Relaxed structures from a DFT study of a free-standing 0.6 nm diameter [100] nanowire of CoSi2 (Fm-3m); 12 atoms per repeat

They can include metastable forms, forms that only their symmetry keeps from distorting, and reference structures, such as a clean host or a free molecule. Many lattices were held, and may come from another functional.

A wire (4 Co and 8 Si atoms, spin-polarized), relaxed in r2SCAN:
12
Lattice="5.3132 0 0 0 16.3 0 0 -8.15 14.1162" pbc="T F F"
Co 2.802 5.501 4.902
Si 4.282 3.884 5.196
Si 1.312 3.92 5.271
Si 1.359 6.127 6.457
Si 1.3 2.276 6.906
Si 4.266 2.26 6.868
Si 3.73 5.667 6.921
Co 0.185 4.407 7.386
Co 2.773 1.949 8.46
Co 2.137 5.502 8.494
Si 3.745 3.937 8.719
Si 1.332 3.471 9.117
